Compound	System	Functional	Remark	Result
bare Mo(110) surface	reaction [C8H17O3P]H* + MoCl5 → [C8H17O3P]MoCl4* + HCl at a full inhibitor layer of octylphosphonic acid (bound by OctPO3H2 → PC8H18O3* + ½ H2; 5.9 per nm²), less one molecule per cell,, in-plane cell area 1.54 nm²	r2SCAN+rVV10	not checked against measurements; a higher saddle may lie on the way; from a constrained structure, not a true saddle; the reference layer relaxed to a lower form	transition-state level, with the zero of energy at the separated reactants -0.60 eV
a-Al<sub>2</sub>O<sub>3</sub> at 7.2 OH nm⁻² with surface-bound O-Co(C<sub>5</sub>H<sub>5</sub>)* from the CoCp2 + O-H* ligand-exchange step with cyclopentadiene elimination	H2 adsorbed, in-plane cell area 1.11 nm²	ωB97M-V//r2SCAN+rVV10	not checked against measurements; includes a rearrangement of the surface; its electronic state is in doubt; one patch of a glass that a learned potential made; the precursor's own reaction is doubtful; the slab has a lower form	adsorption energy for molecular (undissociated) adsorption, negative if favorable 0.02 eV
bare Ru(0001) surface	reaction HfCl4 → HfCl3* + Cl* at a full inhibitor layer of p-toluidine (bound by toluidine → C7H8N* + ½ H2; 1.9 per nm²), less one molecule per cell,, in-plane cell area 1.57 nm²	rev-vdW-DF2//r2SCAN+rVV10	not checked against measurements	transition-state level, with the zero of energy at the separated reactants -2.62 eV; activation barrier relative to the adsorbed state 0.01 eV; ΔE<sub>TS</sub>, inhibited minus uninhibited surface, each at its best site -0.30 eV; reaction energy with the products still adsorbed, referenced to the separated reactants -3.01 eV
clean (100) surface of TiN	reaction [C5H7O2]* + Ru(cymene)(chd) → [C5H7O2]Ru(cymene)* + chd (Ru(cymene)(chd) = (1,3-cyclohexadiene)(p-cymene)ruthenium) at a full inhibitor layer of acetylacetone (enol) (bound by Hacac → C5H7O2* + ½ H2; 3.4 per nm²), less one molecule per cell,, 1.78 nm² surface unit cell, gas-phase pressure of 10 Pa	transition-state theory on r2SCAN+rVV10	not checked against measurements; a higher saddle may lie on the way; from a constrained structure, not a true saddle; with estimated vibrations	log10 γ (γ = reaction probability per collision) at 250 °C -28.1
Si(100)-(2×1), with one NH2 and one H on each dimer, and every NH2 on the same side of the row	reaction [C4H9S]* + MoO2Cl2 → Cl* + [C4H9S]MoO2Cl at a full inhibitor layer of butanethiol (bound by BuSH + NH2* → C4H9S* + NH3; 3.4 per nm²), less one molecule per cell,, 1.18 nm² cell, gas at 10 Pa	transition-state theory on optB88-vdW//r2SCAN+rVV10	not checked against measurements; with estimated vibrations	log10(r<sub>net</sub> / s⁻¹) per site at 250 °C, competing reactions neglected -2.1; log10(r<sub>net</sub> / s⁻¹) per site at 400 °C, competing reactions neglected -1.9; log10(r<sub>net</sub> / s⁻¹) per site at 550 °C, competing reactions neglected -1.8
disordered RuO2 layer on Ru(0001), with 3.8 OH per nm² (a model of ruthenium's native oxide)	reaction O-H* + MoO2Br2 → O-MoO2Br* + HBr, 1.57 nm² cell, gas at 10 Pa	transition-state theory on rev-vdW-DF2//r2SCAN+rVV10	this method missed its lab check on sticking probabilities; its electronic state is in doubt; one patch of a glass that a learned potential made; the product isn't quite the equation's	log10(k_−1/s⁻¹) for the reverse step at 250 °C 12.2
a-SiO<sub>2</sub> with a surface OH coverage of 4.1 per nm²	bis(ethylcyclopentadienyl)ruthenium adsorbed on a full inhibitor layer of (dimethylamino)dimethyl(octyl)silane (bound by SiMe2(nOct)(NMe2) + H* → SiC10H23* + C2H7N; 2.8 per nm²), less one molecule per cell,, in-plane cell area 1.45 nm²	r2SCAN+rVV10	a better pose may have been missed; one patch of a glass that a learned potential made; the reference layer relaxed to a lower form; the slab has a lower form	min. d(H···H) between adsorbate and inhibitor 2.20 Å; precursor Ru height above the top non-hydrogen atom of the undisturbed layer -1.7 Å; net charge of the adsorbed molecule by Bader charge analysis 0.00 e
a-HfO<sub>2</sub> with a surface OH coverage of 6.7 per nm²	reaction MoOCl4 → MoOCl3* + Cl*, in-plane cell area 1.19 nm²	optB88-vdW//r2SCAN+rVV10	not checked against measurements; one patch of a glass that a learned potential made; other bonds change too	ΔE, separated reactants → adsorbed products, annealed surface -2.17 eV